| crystal | symmetry | theory | me* [m_e] | measured |
|---|---|---|---|---|
| Na₃VSe₄ | I4̄3m | r2SCAN | 1.09 | - |
| chalcopyrite CuGaS2 | I-42d | r2SCAN | 0.19 | electron mass = 0.13 m_e (phase-shift-difference) |
| MgZnTe2 | F-43m | r2SCAN | 0.15 | - |
| TlGeIBr2 | Cm | r2SCAN+rVV10 | 0.19 | - |
| Cs₃TlCl₄ | R3m | r2SCAN | 1.25 | - |
| lead metavanadate (PbV₂O₆) | P3̄ | r2SCAN | 1.48 | - |
| Tl2TiO3 | Cmcm | r2SCAN | 0.54 | - |
| CaIn2P2 | R-3m | r2SCAN | 0.28 | - |